Calculated properties

AgNbO3 [R3c, No. 161]
functional: r²SCAN
electron density of states mass: 5.8 m_e
effective density of conduction states at 300 K: 3.5e+20 per cm³
distance to the next conduction band: 0.00 eV
hole mass: 2.9 m_e
hole density of states mass: 8.5 m_e
effective density of valence states at 300 K: 6.2e+20 per cm³